1. CuAgIn2S4 (I-4): PET-OMAD-S (machine-learned potential) transverse elastic wave velocity in the polycrystal 1.844 km s⁻¹, ΘD (elastic) 220.4 K
2. PdAuAgIn (I-4m2), -1.2% biaxial strain in the (100) plane: HSE calculated band gap 0.00 eV